DFT (PBEsol) predicts that the (110) surface of HfMnIrRh in F-43m (4.4 Å film) has an electron work function of 4.24 eV. DFT (r2SCAN) gives a (010)-oriented slab of Ag2Se3Sn (approximately 13 Å thick, {110} in cubic notation) an electron work function of 5.06 eV. hybrid DFT (HSE06) gives the Ag3InZn3(0001) surface in P63/m, No. 176 (slab thickness = 11.6 Å) an electron work function of 4.48 eV. DFT (PBEsol) gives the (010) surface of La3Au4Sn2 in C2/m (9.4 Å film) an electron work function of 3.70 eV.